First-principles data

At the r2SCAN level, Sr2Mg4Ga3Al (P-4m2) shows an imaginary part of the interband dielectric function at 3 eV of 15 and an imaginary part of the interband dielectric function at 5 eV of 3.2.
According to r2SCAN, Ba2CaPtO6 (Fm-3m) has an imaginary part of the interband dielectric function at 3 eV of 0.18 and an imaginary part of the interband dielectric function at 5 eV of 3.8.
According to r2SCAN, Y2CoIrB2N2 (P-4m2) has an imaginary part of the interband dielectric function at 3 eV of 11 and an imaginary part of the interband dielectric function at 5 eV of 6.2.
At the r2SCAN level, Pd4Cu3As (I4/mmm) shows an imaginary part of the interband dielectric function at 0.5 eV of 46, an imaginary part of the interband dielectric function at 0.75 eV of 36, an imaginary part of the interband dielectric function at 1 eV of 40, an imaginary part of the interband dielectric function at 1.25 eV of 29, an imaginary part of the interband dielectric function at 1.5 eV of 25 and an imaginary part of the interband dielectric function at 2 eV of 21.
According to r2SCAN, TiTaNbRh (F-43m) has an imaginary part of the interband dielectric function at 0.5 eV of 80, an imaginary part of the interband dielectric function at 0.75 eV of 67, an imaginary part of the interband dielectric function at 1 eV of 73, an imaginary part of the interband dielectric function at 1.25 eV of 68, an imaginary part of the interband dielectric function at 1.5 eV of 36 and an imaginary part of the interband dielectric function at 2 eV of 43.
At the r2SCAN level, Pt2MnAl (P4/mmm) shows an imaginary part of the interband dielectric function at 0.5 eV of 39, an imaginary part of the interband dielectric function at 0.75 eV of 37, an imaginary part of the interband dielectric function at 1 eV of 35, an imaginary part of the interband dielectric function at 1.25 eV of 27, an imaginary part of the interband dielectric function at 1.5 eV of 19 and an imaginary part of the interband dielectric function at 2 eV of 16.
At the r2SCAN level, Zr2RuAg (P4/mmm) shows an imaginary part of the interband dielectric function at 0.5 eV of 54, an imaginary part of the interband dielectric function at 0.75 eV of 36, an imaginary part of the interband dielectric function at 1 eV of 36, an imaginary part of the interband dielectric function at 1.25 eV of 29, an imaginary part of the interband dielectric function at 1.5 eV of 23 and an imaginary part of the interband dielectric function at 2 eV of 16.
At the r2SCAN level, BaGa7 (C2/m) shows an imaginary part of the interband dielectric function at 0.5 eV of 64, an imaginary part of the interband dielectric function at 0.75 eV of 55, an imaginary part of the interband dielectric function at 1 eV of 58, an imaginary part of the interband dielectric function at 1.25 eV of 59, an imaginary part of the interband dielectric function at 1.5 eV of 46 and an imaginary part of the interband dielectric function at 2 eV of 33.
At the r2SCAN level, Zr6CuZn5 (Immm) shows an imaginary part of the interband dielectric function at 0.5 eV of 36, an imaginary part of the interband dielectric function at 0.75 eV of 37, an imaginary part of the interband dielectric function at 1 eV of 31, an imaginary part of the interband dielectric function at 1.25 eV of 24, an imaginary part of the interband dielectric function at 1.5 eV of 21 and an imaginary part of the interband dielectric function at 2 eV of 26.
At the r2SCAN level, Ba2AuGe3 (P-6m2) shows an imaginary part of the interband dielectric function at 3 eV of 11 and an imaginary part of the interband dielectric function at 5 eV of 6.1.
At the r2SCAN level, HoNiAl2 (Cmcm) shows an imaginary part of the interband dielectric function at 3 eV of 11 and an imaginary part of the interband dielectric function at 5 eV of 9.3.
According to r2SCAN, antiperovskite tetramanganese nitride has an imaginary part of the interband dielectric function at 3 eV of 14 and an imaginary part of the interband dielectric function at 5 eV of 8.0.
According to r2SCAN+rVV10, Ca2LaSb2 (P-3m1) has an imaginary part of the interband dielectric function at 0.5 eV of 14, an imaginary part of the interband dielectric function at 0.75 eV of 7.7, an imaginary part of the interband dielectric function at 1 eV of 4.3, an imaginary part of the interband dielectric function at 1.25 eV of 2.3, an imaginary part of the interband dielectric function at 1.5 eV of 2.4 and an imaginary part of the interband dielectric function at 2 eV of 4.3.
At the r2SCAN level, YPd8Ag2 (C2/m) shows an imaginary part of the interband dielectric function at 0.5 eV of 57, an imaginary part of the interband dielectric function at 0.75 eV of 47, an imaginary part of the interband dielectric function at 1 eV of 37, an imaginary part of the interband dielectric function at 1.25 eV of 34, an imaginary part of the interband dielectric function at 1.5 eV of 28 and an imaginary part of the interband dielectric function at 2 eV of 22.
According to r2SCAN, MgPt5Bi (P4/mmm) has an imaginary part of the interband dielectric function at 0.5 eV of 34, an imaginary part of the interband dielectric function at 0.75 eV of 51, an imaginary part of the interband dielectric function at 1 eV of 71, an imaginary part of the interband dielectric function at 1.25 eV of 52, an imaginary part of the interband dielectric function at 1.5 eV of 43 and an imaginary part of the interband dielectric function at 2 eV of 31.
According to r2SCAN, Co4Si5 (P21/m) has an imaginary part of the interband dielectric function at 3 eV of 15 and an imaginary part of the interband dielectric function at 5 eV of 15.
According to r2SCAN, Ag2Zn3Al2 (C2/m) has an imaginary part of the interband dielectric function at 0.5 eV of 121, an imaginary part of the interband dielectric function at 0.75 eV of 77, an imaginary part of the interband dielectric function at 1 eV of 50, an imaginary part of the interband dielectric function at 1.25 eV of 38, an imaginary part of the interband dielectric function at 1.5 eV of 28 and an imaginary part of the interband dielectric function at 2 eV of 19.
At the r2SCAN level, LaTiTaGe2 (I-4m2) shows an imaginary part of the interband dielectric function at 0.5 eV of 28, an imaginary part of the interband dielectric function at 0.75 eV of 20, an imaginary part of the interband dielectric function at 1 eV of 17, an imaginary part of the interband dielectric function at 1.25 eV of 17, an imaginary part of the interband dielectric function at 1.5 eV of 21 and an imaginary part of the interband dielectric function at 2 eV of 18.
At the r2SCAN level, Y12MgCu6 (Im-3) shows an imaginary part of the interband dielectric function at 3 eV of 7.8 and an imaginary part of the interband dielectric function at 5 eV of 5.1.
At the r2SCAN level, Y3In5 (Cmmm) shows an imaginary part of the interband dielectric function at 3 eV of 15 and an imaginary part of the interband dielectric function at 5 eV of 6.9.
At the r2SCAN level, PdAg6Au5 (Immm) shows an imaginary part of the interband dielectric function at 3 eV of 6.8 and an imaginary part of the interband dielectric function at 5 eV of 4.6.
According to r2SCAN, TiCoNi2 (I4/mmm) has an imaginary part of the interband dielectric function at 3 eV of 31 and an imaginary part of the interband dielectric function at 5 eV of 9.1.
According to r2SCAN, RhGaAl4 (I41/amd) has an imaginary part of the interband dielectric function at 3 eV of 19 and an imaginary part of the interband dielectric function at 5 eV of 7.7.
According to r2SCAN, Pd8Ga2Bi (C2/m) has an imaginary part of the interband dielectric function at 0.5 eV of 67, an imaginary part of the interband dielectric function at 0.75 eV of 46, an imaginary part of the interband dielectric function at 1 eV of 33, an imaginary part of the interband dielectric function at 1.25 eV of 26, an imaginary part of the interband dielectric function at 1.5 eV of 22 and an imaginary part of the interband dielectric function at 2 eV of 17.